{"compound": "H-terminated 3C-SiC(001)-(2×1)", "system": "reaction SiH2Cl2(g) + H* → SiH2Cl* + HCl(g) (exchange with a surface group; the two bonds swap partners) at a surface Si atom, 1.52 nm² cell", "method": "r²SCAN+rVV10", "new Si-Si bond length in the product [Å]": 2.37}